Calculated properties

Crystal  Space group  Case  Theory  Remark  Result
SrCoCuGa2  P4/mmm  -  LDA  -  heat of formation -0.19 eV/atom
CrPt  Pmma  -  HSE06  not the ground state; doubtful  mean density of states in a window of roughly ±0.2 eV centred on EF 0.385 states/eV per atom; Fermi-surface average of vF 6.696 10⁵ m/s
Ba2GaSbO6  Fm-3m  -  PET-MAD-S 1.6 (machine-learned potential)  -  Hill shear modulus 94.30 GPa; VRH Young's modulus 235.2 GPa; elastic tensor component C11 241.8 GPa; elastic tensor component C12 111.2 GPa; elastic tensor component C44 120.6 GPa; ν (Hill average) 0.247
FePd4Pt4  C2/m  -  PBEsol  -  mean distance d_avg of the 12 nearest atoms from the Pt site 2.746 Å
Pt3TeS3Se2  P3m1  -3% biaxial strain in the (0001) plane  r²SCAN+D3(BJ)  -  length of lattice vector a 3.588 Å; cell parameter along the c axis 16.37 Å; ρ 8.799 g/cm^3; average nearest-neighbor distance ⟨dNN⟩ 2.449 Å; shortest bond length from Pt to its first coordination sphere 2.407 Å; longest Pt–neighbour distance in the first coordination sphere 2.600 Å
Hf2WSi2Ge  Cmmm  -  PET-MAD-S 1.6 (machine-learned potential)  -  Hill shear modulus 36.88 GPa; VRH Young's modulus 102.2 GPa; ν (Hill average) 0.385; longitudinal wave velocity of the polycrystalline aggregate 4.187 km/s; polycrystalline transverse sound velocity 1.808 km/s; Debye temperature from elastic wave velocities 239.2 K
HfMoSn2Se8  C2/m  -1.5% biaxial strain in the (010) plane  PBEsol+DMFT  -  largest persistent d-electron local moment in the paramagnet 1.311 μ_B; largest instantaneous d-shell magnetic moment 2.156 μ_B; QP mass enhancement 1.931
Li2CuPS4  I-42m  -  PBEsol  -  strong optical absorption onset E_onset at 10 μm⁻¹ 2.129 eV; optical reflectance for 589 nm light 29.89 %; 589 nm refractive index 3.358; k (589 nm) 0.406; 193 nm refractive index 2.163; k (193 nm) 1.345